At the r2SCAN+D3(BJ) level, SnF4 (C2/c) (at 1 GPa) shows a m_e* of 0.51 m0. At the TASK level, BaAlGeH (P3m1) (+1% uniaxial strain along [0001]) shows a m_e* of 0.46 m0. At the DFT-r2SCAN level, SrCaOsH6 (F-43m) shows a m_e* of 0.73 m0. At the DFT-PBEsol level, ordered KBr0.5I0.5 (P4/mmm) shows a m_e* of 0.35 m0. According to DFT (LDA), AgZnGaS3 (Cm) (biaxially strained by -1% in the (001) plane) has a m_e* of 0.13 m0. According to MS-B86bl, LiLuNiPb (F-43m) has a m_e* of 0.61 m0. According to DFT-PBEsol, fergusonite LuNbO4 (C2/c) (-2% [010] uniaxial strain) (remark: doubtful) has a m_e* of 1.56 m0. According to DFT-r2SCAN, Cd2Mg4S3Se3 (P3m1) has a m_e* of 0.21 m0.